Simulation summary

| Compound | Symmetry | Functional | Interband ε2 (3 eV) | Interband ε2 (5 eV) |
|---|---|---|---|---|
| orthorhombic SnIn2Ca3 | Cmmm | DFT-r2SCAN | 9.1 | 5.3 |
| orthorhombic Gd5Si4 | Pnma | DFT-r2SCAN | 13 | 9.4 |